Calculated properties

clean W(110) surface, surface W atom (bonded to 10 W, and to 2 C and Ru of the adsorbate; 0.1 Å below the adsorbate-free surface's top heavy atom) beside intact adsorbed tricarbonyl(2,3-dimethylbutadiene)ruthenium, areal coverage of 0.88 per square nanometer; r2SCAN+rVV10 (remark: at best metastable, as a reacted form is lower); minimum bond distance r_min(W–W) 2.65 Å; maximum W–W bond length 3.22 Å; minimum W–C bond distance to the adsorbed species 2.16 Å; max. W-C bond length (substrate-adsorbate) 2.20 Å; W–Ru bond length to the adsorbate 2.73 Å